Computed values

compound	case	method	remark	initial-state O 1s binding-energy shift (relative to its element's mean in the defect-free film) [eV]	initial-state O 1s binding-energy shift (relative to the same atom without the defect) [eV]
glassy InGaZnO$_4$	O atom (bonded to 2 In, 1 Ga and 1 Zn; 2.80 Å from the defect) at interstitial H (charge +1; as a hydroxyl; nearest metals Zn at 2.5 Å, Ga at 2.5 Å, In at 2.6 Å, Zn at 2.6 Å and In at 2.9 Å)	r²SCAN	not checked against measurements; a learned potential made the glass; includes a lasting rearrangement of the glass; without the cell's charged background, about 0.2 eV higher per unit of positive charge; with the core hole its sign may differ	0.02	0.10